formula	symmetry	system	method	result
La4YN5	I4, No. 79	electron transport	HSE06 + SOC	Seebeck coefficient at 900 K and a carrier concentration of 1e+18 cm⁻³ -479 uV/K; Seebeck coefficient at 900 K and a carrier concentration of 1e+19 cm⁻³ -317 uV/K; Seebeck coefficient at 900 K and a carrier concentration of 1e+20 cm⁻³ -140 uV/K
HfZrO4	P-4m2	holes	HSE06 + SOC	Seebeck coefficient at 900 K and a carrier concentration of 1e+18 cm⁻³ 906 uV/K; Seebeck coefficient at 900 K and a carrier concentration of 1e+19 cm⁻³ 708 uV/K; Seebeck coefficient at 900 K and a carrier concentration of 1e+20 cm⁻³ 509 uV/K; Seebeck coefficient at 900 K and a carrier concentration of 1e+21 cm⁻³ 312 uV/K
AlNbO4	P2/c, No. 13	hole carriers	HSE06 + SOC	Seebeck coefficient at 900 K and a carrier concentration of 1e+18 cm⁻³ 844 uV/K; Seebeck coefficient at 900 K and a carrier concentration of 1e+19 cm⁻³ 646 uV/K; Seebeck coefficient at 900 K and a carrier concentration of 1e+20 cm⁻³ 448 uV/K; Seebeck coefficient at 900 K and a carrier concentration of 1e+21 cm⁻³ 254 uV/K
BaAgGaF6	P312, No. 149	electron transport	HSE06 + SOC	Seebeck coefficient at 900 K and a carrier concentration of 1e+18 cm⁻³ -564 uV/K; Seebeck coefficient at 900 K and a carrier concentration of 1e+19 cm⁻³ -367 uV/K; Seebeck coefficient at 900 K and a carrier concentration of 1e+20 cm⁻³ -180 uV/K